DFT results

1. Sc2Ag3Sb3 [R3c]: r²SCAN+rVV10 net spin moment 0.00 Bohr magnetons per atom
2. monoclinic nickel titanium niobium nitride NiTi₂NbN₅ [Cm]: r2SCAN net spin moment 0.00 Bohr magnetons per atom
3. monoclinic magnesium hafnium tantalum carbide MgHf₂Ta₂C₂ [Cm]: r2SCAN net spin moment 0.00 Bohr magnetons per atom
4. monoclinic Sr₅GeAs₂ [C2/c]: r2SCAN net spin moment 0.00 Bohr magnetons per atom
5. cubic niobium dioxide fluoride [Im3̄]: r2SCAN net spin moment 0.00 Bohr magnetons per atom
6. hexagonal Ca₃MnAsF₅ [P6₃mc]: r²SCAN+U net spin moment 0.00 Bohr magnetons per atom
7. triclinic nickel niobium oxide Ni₃NbO₆ [P1̄]: r²SCAN+U net spin moment 0.05 Bohr magnetons per atom
8. monoclinic Ga₅As₃P₂ [C2]: HSE06 net spin moment 0.00 Bohr magnetons per atom
9. triclinic yttrium nickel tin selenide Y₂NiSnSe₆ [P1]: r²SCAN+rVV10 (remark: the magnetic order is undecided) net spin moment 0.05 Bohr magnetons per atom
10. CoHf2O5 [Cmcm]: r²SCAN+U net spin moment 0.00 Bohr magnetons per atom
11. rhombohedral molybdenum nitride Mo₃N₂ [R3̄m]: r2SCAN net spin moment 0.00 Bohr magnetons per atom
12. LiTmTa5 [P4/nmm]: r2SCAN (remark: 4f moments left out; the magnetic order is undecided) net spin moment 0.00 Bohr magnetons per atom
13. trigonal palladium telluride PdTe₄ [P3̄m1]: r²SCAN+rVV10 net spin moment 0.00 Bohr magnetons per atom
14. monoclinic Ba₆B₄₁O₁₃ [C2]: r2SCAN net spin moment 0.00 Bohr magnetons per atom
15. rhombohedral TiSnSi₂Se₆ [R3]: r²SCANh net spin moment 0.00 Bohr magnetons per atom
16. BaReO3 [Pnnm]: HSE06 net spin moment 0.00 Bohr magnetons per atom
17. La3GaP4 [Pmc21]: r²SCAN+rVV10 net spin moment 0.00 Bohr magnetons per atom
18. triclinic K₂NaYAl₂V₈Si₁₄O₄₆ [P1]: r²SCAN+U+rVV10 (remark: the magnetic order is undecided) net spin moment 0.05 Bohr magnetons per atom
19. Ca3TiO5 [P21/m]: r2SCAN net spin moment 0.00 Bohr magnetons per atom
20. triclinic barium lanthanum niobium oxide BaLaNbO₅ [P1̄]: r2SCAN net spin moment 0.00 Bohr magnetons per atom
21. trigonal indium tantalum nitride InTa₂N₂ [P3̄m1]: r2SCAN (remark: the magnetic order is undecided) net spin moment 0.06 Bohr magnetons per atom
22. monoclinic strontium tantalum copper arsenide SrTaCu₂As₃ [C2/m]: r2SCAN net spin moment 0.00 Bohr magnetons per atom
23. Tc3MnC [Pm-3m]: r2SCAN net spin moment 0.24 Bohr magnetons per atom
24. monoclinic ClF·HF [P2₁/m]: rev-vdW-DF2 net spin moment 0.00 Bohr magnetons per atom